r2SCAN+rVV10//rev-vdW-DF2 predicts that the reaction Ru(C2H5)Cp(CO)2* → Ru(cyclo[CCHCHCHCH])(C2H5)(CO)2* + H* on Ru(10-11) (remark: the same calculation in rev-vdW-DF2 missed its lab check) has a forward activation barrier from the adsorbed reactant of 0.19 eV and a transition-state level on the energy profile, with the gas-phase reactant as zero of -3.71 eV.
rev-vdW-DF2 gives CH<sub>3</sub>N* dissociation to CH<sub>2</sub>N* + H* at the (110) surface of molybdenum (remark: this method missed its lab check) a forward activation barrier from the adsorbed reactant of 0.48 eV.
r2SCAN+rVV10//rev-vdW-DF2 predicts that the reaction AlCpI2* → AlCpI* + I* on Al-terminated θ-CuAl2(001) (remark: the same calculation in rev-vdW-DF2 missed its lab check; an adsorbate has partly split) has a forward activation barrier from the adsorbed reactant of 0.12 eV.
optB88-vdW//rev-vdW-DF2 gives the reaction CH2OH* → CHOH* + H* on Rh(111) (remark: the same calculation in rev-vdW-DF2 missed its lab check) a forward activation barrier from the adsorbed reactant of 0.48 eV.
r2SCAN+rVV10//rev-vdW-DF2 gives MoO(OH)Cl<sub>2</sub>* → Mo(OH)Cl<sub>2</sub>* + O* on the Mo/N-terminated β-Mo<sub>2</sub>N(001) surface (remark: the same calculation in rev-vdW-DF2 missed its lab check; the program warned about an electronic state) a forward activation barrier from the adsorbed reactant of 1.74 eV.
r2SCAN+rVV10//rev-vdW-DF2 gives H abstraction from adsorbed BHOC(CH<sub>3</sub>)(CHC(CH<sub>3</sub>)(O)), giving BOC(CH<sub>3</sub>)(CHC(CH<sub>3</sub>)(O))* + H*, on Ir(211) (remark: the same calculation in rev-vdW-DF2 missed its lab check) a forward activation barrier from the adsorbed reactant of 0.31 eV.
optB88-vdW//rev-vdW-DF2 predicts that the reaction Ti(CH3NCH2)(N(CH3)2)3* → Ti(N(CH3)2)3* + CH3NCH2* on Si-terminated C49-TiSi2(021) (axes a < c < b) (remark: the same calculation in rev-vdW-DF2 missed its lab check; the saddle has no imaginary mode on a rigid slab; the barrier may be too low, as DFT didn't follow the whole path) has a forward activation barrier from the adsorbed reactant of 1.24 eV.
optB88-vdW//rev-vdW-DF2 predicts that the decomposition of surface-bound Ta(C<sub>2</sub>H<sub>4</sub>)Br<sub>4</sub> to surface-bound TaBr<sub>4</sub> and C<sub>2</sub>H<sub>4</sub> on aluminum-terminated Al<sub>3</sub>Ta(110) (remark: the same calculation in rev-vdW-DF2 missed its lab check) has a forward activation barrier from the adsorbed reactant of 0.62 eV.
optB88-vdW//rev-vdW-DF2 gives the reaction Ni(acac)* → Ni* + acac* on Ni/Si-terminated NiSi(111) (acac: acetylacetonate) (remark: the same calculation in rev-vdW-DF2 missed its lab check; the barrier may be far too high, as the path may not begin at the reactant's lowest pose) a forward activation barrier from the adsorbed reactant of 0.73 eV.
RPBE//rev-vdW-DF2 predicts that the reaction AlH2(iPr-amd)* → AlH(iPr-amd)* + H* on Al/Ni-terminated NiAl(110) (iPr-amd: N,N'-diisopropylacetamidinate) has a forward activation barrier from the adsorbed reactant of 0.08 eV and a transition-state level on the energy profile, with the gas-phase reactant as zero of -1.03 eV.
optB88-vdW//rev-vdW-DF2 predicts that SiHI<sub>2</sub>(ads) → SiHI(ads) + I(ads) on Si-terminated CoSi<sub>2</sub>(111) (remark: the same calculation in rev-vdW-DF2 missed its lab check) has a forward activation barrier from the adsorbed reactant of 0.06 eV.
RPBE//rev-vdW-DF2 gives the reaction Mo(PF3)5* → Mo(PF3)4* + PF3* on Si-terminated tetragonal MoSi2(112) a forward activation barrier from the adsorbed reactant of 1.07 eV.
RPBE//rev-vdW-DF2 predicts that the reaction Si2* → 2 Si* on Si-terminated MnP-type RhSi(011) (axes b < a < c) has a forward activation barrier from the adsorbed reactant of 0.07 eV.